According to r2SCAN+rVV10, yttrium thiophosphate (space group P-1, no. 2) has a shear modulus of 12 GPa and a Young's modulus of 31 GPa.
At the r2SCAN level, CaNi2GeAs (space group I4mm) shows a shear modulus of 46 GPa and a Young's modulus of 119 GPa.